We ran DFT (r2SCAN) on ordered LaGe0.5Si1.5 (Fmmm) and found that its width of hyperbolic range is 0.00 eV and its mean interband ε2 from 800 to 2500 nm is 40. When SrCu2As2 (I4/mmm) is calculated with DFT (r2SCAN), the width of hyperbolic range is 0.48 eV and the mean interband ε2 from 800 to 2500 nm is 22. When Th2CoNi (P21/m) is calculated with DFT (r2SCAN), the width of hyperbolic range is 0.00 eV and the mean interband ε2 from 800 to 2500 nm is 37. When Mg3Cu2 (R-3) is calculated with DFT (r2SCAN), the width of hyperbolic range is 0.00 eV and the mean interband ε2 from 800 to 2500 nm is 67.